When Ga2SeTe2 in Imm2 (+1% biaxial strain in the (001) plane) is calculated with GGA-PBEsol (remark: doubtful), the mean electronic relative permittivity is 10.36 and the long-wavelength refractive index (mean over directions) is 3.219.

When Cs<sub>2</sub>Mg<sub>2</sub>Au<sub>2</sub>SeS<sub>3</sub> in Cm, No. 8 is calculated with PBE0, the calculated band gap is 3.74 eV.

When Ge4SSeTe2 in R3m (-1.5% biaxial strain in the (0001) plane, other dimensions held) is calculated with r²SCAN, the lowest optical phonon at the zone centre (negative if imaginary) is 43.84 cm⁻¹.

When RuAuZn<sub>2</sub> in Fm-3m, No. 225 (on the lattice of RuCuZn2) is calculated with GGA-PBEsol, the electron-phonon coupling constant λ is 0.078 and the electrons' mean free path at 300 K is 35.40 nm.

When Ag<sub>2</sub>CuAuGa<sub>8</sub> in I4/mmm, No. 139 is calculated with rev-vdW-DF2, the volume is 19.2 Å³/atom.

We ran GGA-PBEsol on cubic perovskite SrFeO3 in Pm-3m and found that its volume is 10.9 Å³/atom.

When Pb<sub>4</sub>MgS<sub>5</sub> in R-3m, No. 166 (at 2 GPa) is calculated with HSE, the lowest optical phonon at the zone centre (negative if imaginary) is 35.14 cm⁻¹.

When B<sub>2</sub>NP in R3m, No. 160 is calculated with r²SCAN, the formation energy is -0.34 eV/atom.

We ran LDA on ordered Sn<sub>0.1</sub>Ge<sub>0.3</sub>Si<sub>0.6</sub> in I-4m2, No. 119 (-3% uniaxial strain along [110], other dimensions held) (remark: doubtful: the gap is so narrow that the bands may be crossed or inverted) and found that its calculated band gap is 0.04 eV.

When Al<sub>2</sub>Ga<sub>3</sub>N<sub>3</sub>O<sub>3</sub> in Pmm2, No. 25 is calculated with r2SCAN50, the energy of mixing from Al5N3O3 and Ga5N3O3 in the Pmm2 structure is 23.24 meV/atom.

When MgCdPbZnSe4 in I-4 (-1% uniaxial strain along [110]) is calculated with r²SCAN, the calculated band gap is 1.60 eV.

When La<sub>2</sub>CuGeAl<sub>6</sub> in P4mm, No. 99 is calculated with PET-OMat-S (machine-learned potential), the formation energy is -0.45 eV/atom.